Calculated properties

Rh3Ir4 (space group I4/mmm)
functional: r²SCAN
electrons per atom (filled shells, Rh 4d): 8.2
band centre from the Fermi level (filled shells, Rh 4d): -3.18 eV
electrons per atom (filled shells, Ir 5d): 7.8
band centre from the Fermi level (filled shells, Ir 5d): -3.95 eV

C18H16CdN14O2 (space group P-1)
functional: r²SCAN+rVV10
elastic constant (C11): 29.2 GPa
elastic constant (C12): 23.2 GPa
elastic constant (C13): 17.6 GPa
elastic constant (C22): 69.0 GPa
elastic constant (C23): 39.1 GPa
elastic constant (C33): 48.8 GPa

Cu6Au8Ga (space group R-3)
functional: r²SCAN
mean Bader charge (Cu): 0.30 e
mean Bader charge (Au): -0.28 e
mean Bader charge (Ga): 0.43 e

MgRh2Ir (space group Imm2)
functional: r²SCAN
plasma frequency: 5.61 eV
rms Fermi velocity: 5.55 ×10⁵ m/s
resistivity times mean free path: 9.14 ×10⁻¹⁶ Ω m²
lowest plasma frequency: 3.72 eV
highest plasma frequency: 7.31 eV
resistivity times mean free path along best axis: 5.75 ×10⁻¹⁶ Ω m²

Ca3MgAu3 (space group Cmcm)
functional: r²SCAN
electrons per atom (filled shells, Au 5d): 9.8
band centre from the Fermi level (filled shells, Au 5d): -4.87 eV

Rb2AgHCl6 (space group P21/c)
functional: r²SCAN+rVV10
calculated least direct gap: 1.32 eV

VOF3 (space group P212121)
functional: r²SCAN+rVV10
distance to the next valence band: 0.00 eV

Y4GaAl12 (space group Im-3m)
functional: r²SCAN
electrons per atom (filled shells, Al 3p): 2.1
band centre from the Fermi level (filled shells, Al 3p): -3.50 eV

CrFeCo2 (space group P4/mmm)
functional: r²SCAN
states at the Fermi level: 0.68 per eV per atom

α-BeI2 (space group Ibam)
functional: r²SCAN+rVV10
electrons per atom (filled shells, I 5p): 5.1
band centre from the valence band top (filled shells, I 5p): -1.66 eV

BiB3S6 (space group P1)
functional: r²SCAN
shear modulus: 33.4 GPa
Young's modulus: 80.5 GPa
Poisson ratio: 0.21
density: 4.11 g/cm³
hydrostatic bulk modulus: 45.3 GPa
universal anisotropy index: 2.8

VW2Al (space group P42/mmc)
functional: r²SCAN
colour CIELAB (L*): 80
colour CIELAB (a*): 0.00
colour CIELAB (b*): -1
colour CIELAB (C*): 1

Cs3Rb2BaBr6 (space group C2/m)
functional: r²SCAN+rVV10
electrons per atom (filled shells, Br 4p): 5.8
band centre from the Fermi level (filled shells, Br 4p): -5.82 eV

C20H18N2O6 (space group P-1)
functional: r²SCAN+SOC
r2SCAN gap with the coupling: 0.27 eV

C3H3F3LiNO3S (space group P21/c)
functional: r²SCAN+rVV10
electron mass (at 7° from [10−1]): 7.3 m_e
electron mass (along b): 14 m_e
electron mass (at 23° from a): 15 m_e

K2SnCl4 (space group Cmmm)
functional: r²SCAN+rVV10
mean Bader charge (K): 0.86 e
mean Bader charge (Sn): 1.32 e
mean Bader charge (Cl): -0.76 e